DFT (r2SCAN) predicts that Rb2KZn2F7 (space group I4/mmm) has an electrons per atom (filled shells, F 2p) of 5.8 and a band centre from the valence band top (filled shells, F 2p) of -2.38 eV. r2SCAN+U gives Bi$_{2}$CoGaO$_{6}$ (space group Cm) a hole mass (at 3° from a) of 0.82 m_e, a hole mass (along b) of 0.91 m_e and a hole mass (at 3° from the normal to the ab plane) of 3.7 m_e.